uncovered Ru(0001) vs. NH2/NH-terminated amorphous Si3N4 (4.3 and 4.3 per nm² respectively), initial uptake of bis(ethylcyclopentadienyl)ruthenium after the inhibitor 1-hexyne (100 Pa; a full layer wherever it stays), precursor pressure at the surface 10 Pa
functional: transition-state theory on optB88-vdW//r²SCAN+rVV10 (no better than guessing on published processes)
remark: r2SCAN+rVV10 missed its lab check on sticking probabilities; first steps on ideal surfaces, not a film's selectivity; one patch of a glass that a learned potential made; the slab has a lower form; this approach missed its lab check on selectivity; uptake on Ru(0001) is rough; uptake on Si3N4 is rough
log10 of the ratio of the uptake rate on Ru(0001) to that on Si3N4 at 150 °C: -37.3
log10 of the ratio of the uptake rate on Ru(0001) to that on Si3N4 at 250 °C: -30.2
log10 of the ratio of the uptake rate on Ru(0001) to that on Si3N4 at 350 °C: -25.3